Simulation summary

According to r2SCAN+D3(BJ), rhombohedral C5N4 in R3c (+3% biaxial strain in the (11-20) plane, other dimensions held) (remark: doubtful) has an electron band mass of 2.30 m₀.
At the TM level, WSe2 in P-6m2 (+3% biaxial strain in the (0001) plane, other dimensions held) shows an electron band mass of 0.44 m₀.
According to HSE, kesterite-type CZTS (at 16 GPa) has an electron band mass of 0.21 m₀.
At the HSE level, Cs2BaTe2 in Ibam shows an electron band mass of 0.33 m₀.
According to GGA-PBEsol, monoclinic barium gold bismuth selenide (BaAuBiSe3) in P21/m has an electron band mass of 0.26 m₀.
According to GGA-PBEsol, tetragonal K2Ca2SbBi in P4mm has an electron band mass of 0.20 m₀.
According to GGA-PBEsol, rhombohedral LaKSeTe in R3m has an electron band mass of 0.59 m₀.
At the LDA level, triclinic PdTe2Br6 in P-1 shows an electron band mass of 0.71 m₀.